First-principles data

Calculations on Cd2Zn4S3Se3 (P3m1, No. 156) with DFT-LDA yield an electron effective mass of 0.10 mₑ.

With DFT (PBEsol), we obtain for FrCs3I4 (Cmmm, No. 65) an electron effective mass of 0.33 mₑ.

Calculations on MgCd5S2Te4 (P3m1, No. 156) with r²SCAN+D3(BJ)-ATM yield an electron effective mass of 0.13 mₑ.

With r²SCAN+D3(BJ), we obtain for CaZnO2 (P3121) an electron effective mass of 0.40 mₑ.

With r2SCAN meta-GGA, we obtain for CaSn2Pb2S5 (Imm2, No. 44) an electron effective mass of 0.25 mₑ.

With r2SCAN meta-GGA, we obtain for MgGa2Se2Te2 (C2, No. 5) (remark: doubtful) an electron effective mass of 0.22 mₑ.

Calculations on CsRb2InBr2Cl2 (P2/m, No. 10) with HSE06 hybrid DFT yield an electron effective mass of 0.71 mₑ.

Calculations on rocksalt lithium chloride with GLLB-SC yield an electron effective mass of 0.49 mₑ.

Calculations on Cs2TlInO4 (P2/m, No. 10) with WC yield an electron effective mass of 0.28 mₑ.

With HSE06 hybrid DFT, we obtain for Zr3As2O3 (Cmcm, No. 63) an electron effective mass of 0.82 mₑ.

Calculations on Cs2InCl5 (I4mm) with AM05 yield an electron effective mass of 0.69 mₑ.

Calculations on GaBiS3 (P21/m, No. 11) with r2SCAN meta-GGA yield an electron effective mass of 0.83 mₑ.

Calculations on Sr2CaMoO6 (C2/m, No. 12) with r2SCAN meta-GGA yield an electron effective mass of 1.07 mₑ.

With vdW-DF-C09, we obtain for Na2Al2Po3Te (Fmm2, No. 42) an electron effective mass of 0.24 mₑ.

Calculations on BeNa2I3Br (Cm, No. 8) with DFT (PBEsol) yield an electron effective mass of 0.31 mₑ.

With rVV10, we obtain for TiSnPtS6 (R3, No. 146) an electron effective mass of 1.19 mₑ.